1. a parallel bilayer of GaSe-type InTe sliding from AbbA BccB to AbbA CaaC stacking, sites lettered from the bottom, anions in capitals: HSE06-D3(BJ) on r2SCAN+rVV10 geometries (remark: not checked against measurements) change in the electrostatic potential step (top vacuum minus bottom vacuum) 62.7 mV, switchable out-of-plane polarization P_2D (half the absolute change in dipole per area) 0.277 pC/m
2. ZrSSe (Se-Zr-S from the bottom) on PtSe2 bilayer sliding from AbC AcB to AbC BaC stacking, sites lettered from the bottom, anions in capitals, strained to a common lattice: LDA (remark: not checked against measurements; rough, as the gap is nearly or fully closed) change in the electrostatic potential step (top vacuum minus bottom vacuum) -207.4 mV, switchable out-of-plane polarization P_2D (half the absolute change in dipole per area) 0.918 pC/m, sliding barrier out of AbC BaC stacking 32.92 meV per unit cell, sliding barrier normalized by interface area, out of AbC BaC stacking 2.825 meV/Å², sliding barrier out of AbC AcB stacking 8.79 meV per unit cell, peak interlayer shear stress out of AbC BaC stacking 552 MPa
3. a bilayer of H-MoSTe (S-Mo-Te from the bottom) sliding from AbA BaB to AbA CbC stacking, sites lettered from the bottom, anions in capitals: optB86b-vdW (remark: not checked against measurements; rough, as the gap is nearly or fully closed) change in the electrostatic potential step (top vacuum minus bottom vacuum) -29.4 mV, switchable out-of-plane polarization P_2D (half the absolute change in dipole per area) 0.130 pC/m
4. a bilayer of boron phosphide on MoSSe (Se-Mo-S from the bottom) sliding from AbA Bc to AbA Ca stacking, sites lettered from the bottom, anions in capitals, strained to a common lattice: rev-vdW-DF2 (remark: not checked against measurements; only one of the two stackings is stable, so it can't switch) change in the electrostatic potential step (top vacuum minus bottom vacuum) -2.0 mV, switchable out-of-plane polarization P_2D (half the absolute change in dipole per area) 0.009 pC/m
5. bilayer of α-In2Se3-type In2Te3 (fourfold side down) sliding from AbBcA BcCaB to AbBcA CaAbC stacking, sites lettered from the bottom, anions in capitals: LDA (remark: not checked against measurements; rough, as the gap is nearly or fully closed; a layer's own planes slip at some shifts, so it may keep its form only by symmetry) change in the electrostatic potential step (top vacuum minus bottom vacuum) 50.2 mV, switchable out-of-plane polarization P_2D (half the absolute change in dipole per area) 0.222 pC/m, peak interlayer shear stress (out of AbBcA BcCaB stacking) 612 MPa
6. α-In2Se3-structured In2S3 bilayer, back to back with the fourfold sides outermost, AbBcA BaCcB → AbBcA CbAaC sliding, under a vertical pressure of 1 GPa, sites lettered from the bottom, anions in capitals: HSE06-D3(BJ) on r2SCAN+rVV10 geometries (remark: not checked against measurements; a layer's own planes slip at some shifts, so it may keep its form only by symmetry) change in the electrostatic potential step (top vacuum minus bottom vacuum) 17.8 mV, switchable out-of-plane polarization P_2D (half the absolute change in dipole per area) 0.079 pC/m
7. a bilayer of ZrSSe (Se-Zr-S from the bottom) on HfSe2 sliding from AbC AcB to AbC BaC stacking, sites lettered from the bottom, anions in capitals, strained to a common lattice: LDA (remark: not checked against measurements; rough, as the gap is nearly or fully closed) change in the electrostatic potential step (top vacuum minus bottom vacuum) -223.5 mV, switchable out-of-plane polarization P_2D (half the absolute change in dipole per area) 0.989 pC/m, sliding barrier out of AbC BaC stacking 13.07 meV per unit cell, sliding barrier normalized by interface area, out of AbC BaC stacking 1.123 meV/Å², sliding barrier out of AbC AcB stacking 13.03 meV per unit cell, peak interlayer shear stress out of AbC BaC stacking 270 MPa
8. a bilayer of H-WSTe (S-W-Te from the bottom) sliding from AbA BaB to AbA CbC stacking, sites lettered from the bottom, anions in capitals: LDA (remark: not checked against measurements; rough, as the gap is nearly or fully closed) change in the electrostatic potential step (top vacuum minus bottom vacuum) -73.1 mV, switchable out-of-plane polarization P_2D (half the absolute change in dipole per area) 0.323 pC/m, interlayer slip barrier from AbA BaB stacking 43.67 meV per unit cell, sliding energy barrier per unit area from AbA BaB stacking 4.631 meV/Å², sliding barrier height (initial stacking AbA CbC) 1.72 meV per unit cell, max. interlayer shear stress (initial stacking AbA BaB) 882 MPa